Within HSE, Cs2KAg3C6 (C2/m) is found to have a computed E$_{g}$ of 3.5 eV.